Within HSE06 ΔSCF on r2SCAN+rVV10 geometries, a surface Zr atom (bonded to 6 O, and to N of the adsorbate; 1.3 Å below the adsorbate-free surface's top heavy atom) beside the adsorbed product of the step O-H* + O-Hf(NMe2)3* → (O)2Hf(NMe2)2* + HNMe2 (earlier: Hf(NMe2)4 binds at O-H and loses NMe2 as HNMe2) on hydroxylated monoclinic ZrO2(-111) surface (4.5 bridging OH/nm²) (adsorption density 0.75 nm⁻²) (remark: its lab check passed, but had no case like this; the product may have lower forms; less sure for a transition metal in a compound) is found to have a core-level Zr 3d5/2 binding-energy shift (relative to the substrate's own line) of -0.12 eV.